{"formula": "monoclinic Ni8Pt2Zn", "sg": "C2/m, No. 12", "xc": "r2SCAN", "ΔE_f [eV atom⁻¹]": -0.09}
{"formula": "Ta4Rh5Ga", "sg": "Pmmm", "xc": "r2SCAN", "reflectivity at 450 nm [%]": 54, "reflectivity at 550 nm [%]": 55, "reflectivity at 633 nm [%]": 56, "reflectivity at 650 nm [%]": 56}
{"formula": "MnNi9Cu2", "sg": "P4/mmm", "xc": "r2SCAN", "Mn 3d partial density of states at the Fermi level per eV per Mn atom": 0.24, "Ni 3d partial density of states at the Fermi level per eV per Ni atom": 0.70, "Cu 3d partial density of states at the Fermi level per eV per Cu atom": 0.22}
{"formula": "rhombohedral Bi2CaO6Pt", "sg": "R3, No. 146", "xc": "r2SCAN", "energy above the convex hull [meV per atom]": 60, "crystal binding energy relative to isolated atoms [eV atom⁻¹]": 4.42, "ρ_calc [g/cm3]": 8.77, "formation energy per atom including spin-orbit coupling [eV atom⁻¹]": -1.402}
{"formula": "monoclinic ordered Y3AuTe0.5Se1.5", "sg": "C2/m, No. 12", "xc": "r2SCAN+rVV10", "N(E_F) including spin-orbit coupling [per eV per atom]": 0.41}
{"formula": "AlHTe", "sg": "P1", "xc": "HSE06", "calculated energy gap [eV]": 2.30}
{"formula": "MgPdZn3", "sg": "P21/m", "xc": "r2SCAN", "elastic stiffness constant C46 [GPa]": -11.4}
{"formula": "cubic Ir2Se4Zn", "sg": "Fd-3m, No. 227", "xc": "r2SCAN", "bulk modulus [GPa]": 101}
{"formula": "triclinic MoNb3Ta", "sg": "P-1, No. 2", "xc": "r2SCAN", "interband contribution to ε_2 at 3 eV": 21, "interband contribution to ε_2 at 5 eV": 21}
{"formula": "hexagonal Be3O4Ra", "sg": "P-62c, No. 190", "xc": "r2SCAN", "energy above the convex hull [meV per atom]": 10, "crystal binding energy relative to isolated atoms [eV atom⁻¹]": 5.88, "ρ_calc [g/cm3]": 5.87, "formation energy per atom including spin-orbit coupling [eV atom⁻¹]": -2.856}
{"formula": "rhombohedral K4S8TiU3", "sg": "R-3m, No. 166", "xc": "r2SCAN+rVV10", "ΔE_f [eV atom⁻¹]": -1.73}
{"formula": "rhombohedral Ce3K3MnS8", "sg": "R-3m, No. 166", "xc": "r2SCAN+rVV10", "magnetization [T]": 0.17, "spin polarization at E_F [%]": 100}